DFT results

compound & symmetry & case & measured & functional & remark & result \\
\hline
BeHgZn2S4 & R3m & - & - & HSE & - & calculated energy gap 2.01 eV \\
SnPbGe$_4$ & Imm2, No. 44 & sheared by +6.75% between the [010] and [100] axes & - & DFT-LDA & - & DOS within ~0.2 eV of E$_F$ 0.174 states/eV per atom; total energy per atom referenced to zero strain 7.283 meV per atom; tangential stress 1.262 GPa \\
Ga$_2$BP$_3$ & P3m1, No. 156 & - & - & TPSSh & - & calculated E$_g$ (direct) 1.609 eV \\
LuAl & Pm$\bar{3}$m, No. 221 & +1.6% uniaxial strain parallel to [001] & - & SevenNet-l3i5 (machine-learned potential) & without LO-TO splitting & highest-frequency Γ mode without LO–TO splitting 240 cm-1 \\
Ge$_2$Si & I$\bar{4}$m2, No. 119 & sheared by +4.5% between the [001] and [110] axes & - & GFN1-xTB (tight binding) & - & total energy per atom referenced to zero strain 6.755 meV per atom; tangential stress 2.020 GPa \\
AgAlSe$_2$ & P3m1, No. 156 & +1.5% uniaxial strain parallel to [1$\bar{1}$00] & unstrained AgAlSe2 (chalcopyrite, I-42d): band gap 2.55 eV & r²SCAN & - & calculated energy gap 1.47 eV \\
BeZn$_4$S$_4$Te & R3m, No. 160 & - & - & GGA-PBEsol & - & cell volume per atom 19.8 Å³ per atom \\
NaAgSeTe$_2$ & C2/c, No. 15 & - & - & GGA-PBEsol & - & highest zone-center phonon frequency of the computed cell 178.9 cm-1 \\